DFT results

Compound & Symmetry & Case & Method & Formation energy [eV per atom] \\
\hline
Na$_3$Li$_{12}$MgV$_{15}$SiO$_{48}$ & P1, triclinic & no spin & r2SCAN meta-GGA & -2.55 \\
Ir$_4$Ge$_3$B & Pm, monoclinic & - & r2SCAN meta-GGA & -0.20 \\
Be$_2$TeSe & Pna2$_1$, orthorhombic & - & r2SCAN+rVV10 & -0.67 \\
Al4W3N8 & P63/mmc & - & r2SCAN meta-GGA & -0.84 \\